CaB<sub>6</sub> [Pm-3m]
functional: r2SCAN
average phonon frequency: 622 1/cm
Debye temperature from the first moment of the phonon density of states: 1193 K
largest phonon band gap: 156 1/cm
ZPE: 115.7 meV atom⁻¹
gravimetric heat capacity at constant volume (298 K): 0.881 J g⁻¹ K⁻¹
lab value: Debye temperature = 1085 K

KYS2 [R-3m]
functional: r2SCAN+rVV10
average frequency weighted by the K partial VDOS: 131 1/cm
average frequency weighted by the Y partial VDOS: 149 1/cm
average frequency weighted by the S partial VDOS: 222 1/cm